Relaxed structures from a DFT study of Ge on Ga's site next to In on Ga's site in Ga2O3 (C2/m); on the Ga site with 4 O at 1.84 to 1.87 Å and the Ga site with 6 O at 1.94 to 2.07 Å

They can include metastable forms, forms that only their symmetry keeps from distorting, and reference structures, such as a clean host or a free molecule. Many lattices were held, and may come from another functional. Learned potentials proposed many of the starting structures, and made any amorphous part.

A supercell with the defect (66 Ga, 1 Ge, 1 In and 102 O atoms, charge +1), relaxed in r2SCAN:
170
Lattice="-3.3507 -4.5598 -11.2842 -1.3888 -12.1593 5.641 -10.8679 6.0797 -5.6454" pbc="T T T"
Ga -13.511 1.521 -15.265
O -13.031 -4.568 -13.488
O -13.043 -1.516 -13.496
O -13.019 1.536 -13.494
Ga -10.175 -3.046 -12.961
Ga -10.176 -0.01 -12.957
O -9.181 -4.567 -12.662
O -9.184 -1.529 -12.659
Ga -13.408 -6.08 -12.334
Ga -13.394 -3.037 -12.343
Ga -13.381 0.008 -12.339
O -5.381 -4.559 -11.65
O -11.515 -3.036 -11.657
O -11.505 -6.089 -11.619
O -11.509 0.001 -11.645
O -13.56 -7.595 -10.926
O -7.432 -6.078 -10.948
O -13.561 -4.572 -10.927
O -7.445 -3.052 -10.93
O -13.565 -1.52 -10.937
Ga -11.692 -10.666 -10.265
Ga -11.672 -7.63 -10.283
Ga -11.683 -4.526 -10.289
Ga -5.547 -6.079 -10.235
Ga -5.546 -3.042 -10.246
Ga -11.684 -1.509 -10.248
Ga -11.687 1.51 -10.231
O -9.779 -7.595 -9.861
O -3.639 -6.078 -9.916
O -9.801 -4.543 -9.937
O -9.783 -1.516 -9.919
O -9.786 1.513 -9.914
Ga -8.794 -9.152 -9.674
Ga -8.782 -6.049 -9.681
Ga -8.785 -3.033 -9.632
Ga -8.781 -0.002 -9.623
O -12.044 -12.17 -9.087
O -12.055 -9.131 -9.12
O -5.913 -7.593 -9.059
O -12.068 -6.063 -9.056
O -5.892 -4.554 -9.087
O -12.048 -3.041 -9.095
O -5.917 -1.527 -9.084
O -12.05 -0.004 -9.078
O -12.031 3.033 -9.069
O -8.324 -12.195 -7.85
O -8.288 -9.262 -7.922
O -8.288 -5.93 -7.924
O -8.356 -3.019 -7.848
O -8.316 0.003 -7.848
Ga -5.442 -13.674 -7.296
Ga -5.442 -10.641 -7.305
Ga -11.661 -9.163 -7.343
Ga -5.372 -7.595 -7.299
Ge -11.646 -6.049 -7.348
Ga -5.423 -4.553 -7.315
Ga -11.607 -3.02 -7.323
Ga -5.457 -1.52 -7.312
Ga -11.575 0 -7.305
Ga -11.567 3.034 -7.29
O -10.758 -7.544 -7.095
O -10.645 -4.617 -7.055
O -4.442 -12.159 -7.009
O -10.593 -10.625 -7.025
O -4.422 -9.136 -7.014
O -4.411 -6.058 -7.02
O -4.438 -3.026 -7.017
O -10.589 -1.53 -7.014
O -10.575 1.513 -7.01
O -10.573 4.56 -7.037
Ga -8.666 -13.703 -6.688
Ga -8.67 -10.693 -6.684
In -8.658 -7.599 -6.722
Ga -8.632 -4.514 -6.676
Ga -2.545 -3.036 -6.682
Ga -8.678 -1.502 -6.684
Ga -8.67 1.518 -6.685
O -12.882 -6.058 -6.072
O -6.777 -13.686 -5.996
O -6.769 -10.652 -5.996
O -12.918 -9.117 -5.986
O -6.751 -4.544 -6.003
O -6.784 -1.524 -6.001
O -6.784 1.515 -6
O -6.658 -7.593 -5.944
O -8.836 -12.176 -5.289
O -8.823 -9.204 -5.252
O -8.823 -5.979 -5.255
O -2.694 -4.55 -5.287
O -8.841 -3.04 -5.298
O -2.679 -1.494 -5.283
O -8.838 -0.005 -5.287
O -8.834 3.038 -5.292
Ga -6.94 -12.166 -4.597
Ga -6.916 -9.135 -4.579
Ga -13.06 -7.629 -4.577
Ga -6.907 -6.07 -4.578
Ga -6.926 -3.034 -4.605
Ga -6.946 -0.004 -4.6
Ga -6.947 3.03 -4.603
O -5.026 -15.198 -4.275
O -5.03 -12.166 -4.265
O -5.015 -9.125 -4.253
O -11.134 -7.598 -4.33
O -5.009 -6.073 -4.255
O -11.17 -4.545 -4.298
O -5.019 -3.032 -4.274
O -11.166 -1.517 -4.271
O -5.037 -0.004 -4.277
O -11.165 1.523 -4.266
Ga -4.034 -13.683 -3.976
Ga -4.033 -10.648 -3.977
Ga -10.172 -9.137 -3.968
Ga -4.022 -7.6 -3.977
Ga -10.177 -6.06 -3.968
Ga -4.023 -4.551 -3.978
Ga -10.166 -3.031 -3.98
Ga -4.03 -1.513 -3.983
Ga -10.171 0.003 -3.976
Ga -10.163 3.04 -3.985
O -7.287 -10.651 -3.433
O -7.306 -7.599 -3.441
O -7.274 -4.546 -3.441
O -7.302 -1.527 -3.441
O -7.305 1.513 -3.445
O -3.55 -13.673 -2.201
O -3.559 -10.648 -2.2
O -9.704 -9.122 -2.202
O -3.551 -7.607 -2.201
O -9.702 -6.079 -2.206
O -3.554 -4.557 -2.205
O -9.694 -3.04 -2.207
O -3.549 -1.522 -2.214
O -3.559 1.506 -2.213
Ga -6.839 -10.638 -1.659
Ga -6.828 -7.6 -1.667
Ga -6.812 -4.56 -1.671
Ga -6.828 -1.525 -1.67
O -5.849 -12.162 -1.37
O -5.833 -9.123 -1.373
O -5.823 -6.083 -1.384
O -11.96 -4.557 -1.389
O -5.828 -3.038 -1.349
Ga -3.917 -6.082 -1.051
Ga -10.057 -4.561 -1.052
Ga -3.91 -3.042 -1.055
Ga -3.916 -0.007 -1.055
Ga -3.964 -12.159 -1.048
Ga -3.931 -9.119 -1.045
Ga -10.06 -7.603 -1.05
O -2.041 -9.124 -0.35
O -8.171 -7.608 -0.37
O -2.038 -6.079 -0.352
O -8.157 -4.56 -0.374
O -2.033 -3.039 -0.342
O -10.223 -6.083 0.343
O -4.089 -4.556 0.342
O -4.08 -10.656 0.359
O -4.093 -7.603 0.358
Ga -2.206 -7.585 1.049
Ga -2.212 -10.6 1.07
Ga -2.207 -4.555 1.057
O -6.443 -6.104 1.333
O -6.428 -9.132 1.359
Ga -5.432 -10.645 1.658
Ga -5.436 -7.612 1.659
O -2.515 -12.159 2.173
O -2.569 -9.101 2.215
O -2.552 -6.076 2.205
Ga -2.088 -12.158 3.97
